Computed values

scalar-relativistic Hartree-Fock predicts that a free pair of neutral strontium and hafnium atoms (lowest-energy electronic solution found, head-on encounter, energy as E_CM) (remark: not checked against measurements) has a r_min(E = 300 eV) of 0.939 Å, a r_min(E = 1000 eV) of 0.690 Å and a r_min(E = 3000 eV) of 0.510 Å.
scalar-relativistic Hartree-Fock gives a free pair of neutral ruthenium and tungsten atoms (lowest-energy electronic solution found, head-on encounter, energy as E_CM) (remark: not checked against measurements) a r_min(E = 300 eV) of 0.944 Å, a r_min(E = 1000 eV) of 0.718 Å and a r_min(E = 3000 eV) of 0.528 Å.
scalar-relativistic MP2 gives an isolated pair of neutral Ti and Cd atoms (lowest electronic state found, head-on collision, by centre-of-mass energy) (remark: not checked against measurements) a r_min(E = 1000 eV) of 0.603 Å and a r_min(E = 3000 eV) of 0.4155 Å.
scalar-relativistic CCSD(T) predicts that an isolated pair of neutral Cl and Ti atoms (lowest electronic state found, head-on collision, by centre-of-mass energy) (remark: not checked against measurements) has a r_min(E = 10 eV) of 1.430 Å, a r_min(E = 30 eV) of 1.216 Å, a r_min(E = 100 eV) of 0.934 Å, a r_min(E = 300 eV) of 0.708 Å, a r_min(E = 1000 eV) of 0.466 Å and a r_min(E = 3000 eV) of 0.3046 Å.
scalar-relativistic ωB97M-V predicts that a free pair of neutral fluorine and rhodium atoms (lowest-energy electronic solution found, head-on encounter, energy as E_CM) (remark: not checked against measurements) has a r_min(E = 1000 eV) of 0.4648 Å and a r_min(E = 3000 eV) of 0.3035 Å.
scalar-relativistic MP2 predicts that an isolated pair of neutral Ni and Ga atoms (lowest electronic state found, head-on collision, by centre-of-mass energy) (remark: not checked against measurements) has a r_min(E = 30 eV) of 1.216 Å, a r_min(E = 100 eV) of 0.989 Å and a r_min(E = 300 eV) of 0.772 Å.
scalar-relativistic Hartree-Fock predicts that a free pair of neutral neon and selenium atoms (lowest-energy electronic solution found, head-on encounter, energy as E_CM) (remark: not checked against measurements) has a r_min(E = 1 eV) of 2.212 Å, a r_min(E = 3 eV) of 1.859 Å, a r_min(E = 10 eV) of 1.395 Å, a r_min(E = 30 eV) of 1.121 Å, a r_min(E = 100 eV) of 0.872 Å and a r_min(E = 300 eV) of 0.662 Å.
scalar-relativistic PBE0 predicts that an isolated pair of neutral Li and O atoms (lowest electronic state found, head-on collision, by centre-of-mass energy) (remark: not checked against measurements) has a r_min(E = 1000 eV) of 0.1554 Å and a r_min(E = 3000 eV) of 0.0748 Å.
scalar-relativistic Hartree-Fock gives a free pair of neutral nitrogen and lanthanum atoms (lowest-energy electronic solution found, head-on encounter, energy as E_CM) (remark: not checked against measurements) a r_min(E = 3 eV) of 1.430 Å, a r_min(E = 10 eV) of 1.301 Å, a r_min(E = 30 eV) of 1.135 Å, a r_min(E = 100 eV) of 0.915 Å, a r_min(E = 300 eV) of 0.682 Å and a r_min(E = 1000 eV) of 0.4605 Å.
scalar-relativistic CCSD(T) predicts that a free pair of neutral hydrogen and yttrium atoms (lowest-energy electronic solution found, head-on encounter, energy as E_CM) (remark: not checked against measurements) has a r_min(E = 1 eV) of 1.269 Å, a r_min(E = 3 eV) of 1.174 Å, a r_min(E = 10 eV) of 0.980 Å, a r_min(E = 30 eV) of 0.754 Å, a r_min(E = 100 eV) of 0.518 Å and a r_min(E = 300 eV) of 0.3258 Å.
scalar-relativistic ωB97M-V predicts that a free pair of neutral rhodium and iridium atoms (lowest-energy electronic solution found, head-on encounter, energy as E_CM) (remark: not checked against measurements; lacks spin-orbit coupling, which matters here) has a r_min(E = 1 eV) of 1.805 Å, a r_min(E = 3 eV) of 1.732 Å, a r_min(E = 10 eV) of 1.595 Å, a r_min(E = 30 eV) of 1.409 Å and a r_min(E = 100 eV) of 1.177 Å.
scalar-relativistic r2SCAN gives an isolated pair of neutral Cu and Ag atoms (lowest electronic state found, head-on collision, by centre-of-mass energy) (remark: not checked against measurements) a r_min(E = 1000 eV) of 0.614 Å and a r_min(E = 3000 eV) of 0.4435 Å.
scalar-relativistic LDA gives an isolated pair of neutral Ar and Co atoms (lowest electronic state found, head-on collision, by centre-of-mass energy) (remark: not checked against measurements) a r_min(E = 1 eV) of 1.755 Å, a r_min(E = 3 eV) of 1.599 Å, a r_min(E = 10 eV) of 1.388 Å, a r_min(E = 30 eV) of 1.159 Å, a r_min(E = 100 eV) of 0.893 Å and a r_min(E = 300 eV) of 0.689 Å.
scalar-relativistic MP2 gives a free pair of neutral neon and cobalt atoms (lowest-energy electronic solution found, head-on encounter, energy as E_CM) (remark: not checked against measurements) a r_min(E = 10 eV) of 1.312 Å, a r_min(E = 30 eV) of 1.075 Å, a r_min(E = 100 eV) of 0.819 Å, a r_min(E = 300 eV) of 0.594 Å, a r_min(E = 1000 eV) of 0.4059 Å and a r_min(E = 3000 eV) of 0.2613 Å.
scalar-relativistic LDA predicts that a free pair of neutral carbon and platinum atoms (lowest-energy electronic solution found, head-on encounter, energy as E_CM) (remark: not checked against measurements; lacks spin-orbit coupling, which matters here) has a r_min(E = 1 eV) of 1.250 Å, a r_min(E = 3 eV) of 1.222 Å, a r_min(E = 10 eV) of 1.147 Å, a r_min(E = 30 eV) of 1.022 Å and a r_min(E = 100 eV) of 0.835 Å.
scalar-relativistic CCSD(T) predicts that a free pair of neutral strontium and indium atoms (lowest-energy electronic solution found, head-on encounter, energy as E_CM) (remark: not checked against measurements) has a r_min(E = 1 eV) of 2.565 Å, a r_min(E = 3 eV) of 2.256 Å, a r_min(E = 10 eV) of 1.882 Å, a r_min(E = 30 eV) of 1.543 Å, a r_min(E = 100 eV) of 1.201 Å and a r_min(E = 300 eV) of 0.934 Å.